Calculated properties

[hybrid DFT (HSE06)] V4WSc [F-43m] (remark: without LO-TO splitting): top optical phonon = 280 cm⁻¹
[DFT-PBEsol] PtBaSi3 [I4mm]: energy of formation = -0.71 eV per atom
[DFT (LDA)] FeNb5 [P4/mmm], under biaxial strain of +1.6% in the (001) plane: net moment = 0.06 μB per atom
[SCAN+rVV10] CdTe [R3m]: energy of formation = -0.44 eV per atom [measured: CdTe (F-43m): formation enthalpy = -92.5 kJ/mol (single crystal, 298 K)]
[r2SCAN+rVV10] Au5InSb [P4/mmm]: density of states within about 0.2 eV of the Fermi level = 0.311 states/eV per atom
[AM05] Zr2N2Te [P63/mmc], at 10 GPa: density of states within about 0.2 eV of the Fermi level = 0.099 states/eV per atom
[PET-OMat-S (machine-learned potential)] NaKTeBr6 [P312] (remark: without LO-TO splitting): top optical phonon = 191 cm⁻¹
[DFT-PBEsol] Pd2YLa [Fm-3m]: elastic constant C44 = 19.33 GPa, Drude plasma energy (mean over directions) = 5.426 eV, resistivity times mean free path, ρλ (mean over directions) = 10.06 10⁻¹⁶ Ω m², Poisson's ratio (Hill average) = 0.382, longitudinal speed of sound in a polycrystal = 3.780 km/s, transverse speed of sound in a polycrystal = 1.652 km/s